slab model of the tetragonal ZrO2 (110) surface (P42/nmc, free-standing, 6 cation layers), orientation given for a 3.6 × 3.6 × 5.2 Å bulk cell, each surface carrying 1 adsorbed NH3 per 26 Å² by PBEsol on r2SCAN+rVV10 geometries (remark: not checked against measurements) -> total energy of the corresponding bulk phase relative to the bulk m-phase (P21/c) 78.7 meV per cation
unsupported (011) nanosheet comprising 8 cationic layers of orthorhombic Pca21-HfO2, polar c axis, coverage of 5 H2O per 37 Å² on each face by r2SCAN on r2SCAN+rVV10 geometries (remark: not checked against measurements) -> total energy of the corresponding bulk phase relative to the bulk m-phase (P21/c) 61.7 meV per cation
unsupported (101) nanosheet comprising 8 cationic layers of orthorhombic Pca21-Hf0.5Zr0.5O2, polar axis: c, ordering: alternate Hf/Zr planes, surface substitution: O → 2 F, count on each face: 2 per 37 Å² cell by PBEsol on r2SCAN+rVV10 geometries (remark: not checked against measurements) -> total energy of the corresponding bulk phase relative to the bulk m-phase (P21/c) 55.2 meV per cation